Calculated properties

Crystal  Symmetry  Case  Method  Remark  Result  measured
GaRuO4  Cmmm  -  r²SCAN  -  ρ_calc 6.24 g/cc; E_hull (compound itself excluded from the hull) 22 meV per atom; cohesion energy 4.87 eV/atom; density of states at the Fermi level 0.11 per eV per atom  -
HoNi5Zn7  Imm2  -  r²SCAN  -  modulus of rigidity 56 GPa; E 147 GPa  -
In₂Se₃ (indium sesquiselenide)  #164  -  GLLB-SC  -  theoretical bandgap E_g from the GLLB-SC potential 0.51 eV  In2Se3 (α): band gap 1.2 eV
(201)-oriented Ta₃B₂ surface  #127  -  RPBE  -  RPBE ΔE_ads(*N) -1.52 eV  -
Tl3LaO6  P21/m  (10-3) surface  r²SCAN  -  specific surface energy 0.8 J/m2  -
NaHgI₃  #15  -  HSE  -  theoretical bandgap 2.5 eV  -
K₂ZnO₂  #72  -  r2SCAN+rVV10  -  theoretical bandgap 2.7 eV  -
SrSn₂O₃  #54  -  a fit to the RPA's screening (on r2SCAN's bands)  -  screening parameter μ 1.19 Å⁻¹  -
GaN (gallium mononitride)  -  Fᵢ  the study of a defect (r2SCAN, against HSE06's band edges)  -  defect formation energy E_f (E_F at midgap, most favorable chemical potentials) 4.03 eV; interstitial formation energy at mid-gap (elemental reference) 0.25 eV  -
Zr4Rh2N  Fd-3m  (111) surface  GGA-PBEsol  -  specific surface energy 2.1 J/m2  -
(110)-oriented GdTl surface  #123  -  r²SCAN  on (110), with the saddle 0.17 eV below the gas  r²SCAN barrier height E_b for dissociative chemisorption of gaseous H₂O 0.00 eV  -
(101)-oriented ScNiSi surface  #62  slab: large  r²SCAN  -  meta-GGA (r2SCAN) adsorption energy for *O -2.009 eV  -
(131)-oriented SmNiSi₃ surface  #65  spin-paired calculation  r²SCAN  -  WF 3.9 eV  -
(110)-oriented double perovskite Sr₂CoNbO₆ surface  #225  spin-paired calculation  r2SCAN+U  -  specific surface energy 1.7 J/m2  -
Ta₃Se₄  #176  -  r²SCAN  -  net magnetization 0.0 μB/atom  -
WSiO₅  #15  -  r²SCAN  -  modulus of rigidity 61 GPa; E 148 GPa  -
V2Mn3Ga  P-3m1  (11-20) surface  r²SCAN  on (11−20), O next to V, H to Mn and V  r2SCAN E_act for H₂O_ads dissociation 0.45 eV; r2SCAN saddle-point energy for H₂O dissociation -0.324 eV  -
Sr5Bi2O2  P4/mmm  -  HSE  -  net magnetization 0.0 μB/atom  -
Sc₈Ga₇RhF₄₈  #148  spin-paired calculation  r2SCAN+U  -  heat of formation -3.5 eV/atom  -
1T-germanium ditelluride  #164  V_Te⁰, Te-rich limit  r2SCAN+rVV10  -  formation energy E_f 0.2 eV  -
Sr3Au4Si4  Immm  -  r²SCAN  -  average volume per atom 22 Å³ per atom  -
C₂H₄B₂O₂  #15  -  GW (G₀W₀@r2SCAN)  -  theoretical bandgap 6.8 eV  -
Ag₂CdSiTe₄  #82  -  r2SCAN+rVV10  -  average volume per atom 31 Å³ per atom  -
LaMgGa  P-62m  temperature: 300  a constant relaxation time in r2SCAN with spin-orbit coupling  -  Seebeck coefficient α (no doping, 300 K) -25 μV K⁻¹  -
Ag₂CdSiSe₃S  #8  N_S  r2SCAN+rVV10, against HSE06's band edges  -  acceptor charge transition level referenced to the VBM 0.13 eV; trap depth of the deepest defect level, relative to the nearest band edge 0.13 eV  -
TcFe₁₂  #148  -  r²SCAN  -  modulus of rigidity 63 GPa; E 168 GPa  -
Nb₄AlC₃ MAX phase  -  V_Al⁰  r²SCAN  -  change in net magnetic moment per vacancy 0.00 μB  -
AuSbTe  C2/c  -  the RPA on the volume (on r2SCAN's orbitals)  -  volume in the random-phase approximation 27.33 Å³ per atom  -
Ru2Ge  Pnma  -  r²SCAN  -  heat of formation -0.1 eV/atom  -
Ti3Ru  Immm  (001) surface  r²SCAN  -  specific surface energy 2.5 J/m2  -
ZrBi  #225  -  r2SCAN+rVV10  -  mean formation energy of a set of vacancies -1.16 eV  -
Mo3Sb7  Im-3m  -  r²SCAN  -  average volume per atom 22 Å³ per atom  -